Simulation summary

gaseous (CF3)2C=CH2⁻, doublet, anion of: hexafluoroisobutene / ωB97X-D3(BJ) / lowest Hirshfeld spin population on one C atom that bears no H 0.05 / highest Hirshfeld spin population on one C atom that bears no H 0.21 / min. Hirshfeld spin on one F atom 0.00 / highest Hirshfeld atomic spin density on any F atom 0.02
gaseous 4-ClC6H4NH2⁺, doublet, cation of: 4-chloroaniline / ωB97X-D3(BJ) / lowest Hirshfeld spin population on one C atom that bears no H 0.12 / highest Hirshfeld spin population on one C atom that bears no H 0.25 / lowest Hirshfeld spin population among the CH groups -0.02 / highest Hirshfeld spin population among the CH groups 0.14 / Hirshfeld spin density on Cl 0.13
gaseous 4-FC6H4NH2⁺, doublet, cation of: 4-fluoroaniline / ωB97X-D3(BJ) / lowest Hirshfeld spin population on one C atom that bears no H 0.13 / highest Hirshfeld spin population on one C atom that bears no H 0.25 / lowest Hirshfeld spin population among the CH groups -0.01 / highest Hirshfeld spin population among the CH groups 0.15 / Hirshfeld spin density on F 0.08
gaseous c-C5HF7⁺, doublet, cation of: 1,3,3,4,4,5,5-heptafluorocyclopentene / ωB97X-D3(BJ) / lowest Hirshfeld spin population on one C atom that bears no H 0.01 / highest Hirshfeld spin population on one C atom that bears no H 0.27 / min. Hirshfeld spin on one F atom 0.00 / highest Hirshfeld atomic spin density on any F atom 0.12